First-principles data

HISS gives V_N + H near the Al2O3/GaN(0001) interface (1.5 Å deep in GaN, interface 1, Ga-face (0001) GaN/Al2O3) (remark: one site in one model; a metastable level in HSE06; includes a wider rearrangement of the stack; its depth differs with its charge; the same calculation in HSE06 missed its lab check) a +1/0 trap level above the GaN valence band edge of 2.11 eV and a 0/-1 trap level above the GaN valence band edge of 4.06 eV.